Calculations on Fe4Co3Ni [P2/m] with r²SCAN yield a largest atomic magnetic moment of 3.11 μB, a magnetisation μ<sub>0M</sub> of 2.33 T, a magnitude of the spin polarisation of the Fermi-level density of states of 34 % and an E(lowest non-FM order) − E(FM) of 25 meV per magnetic atom.
With r²SCAN, we obtain for Nb<sub>3</sub>Zn(221) surface [Pm-3n, #223] a surface energy of 2.15 J/m^2.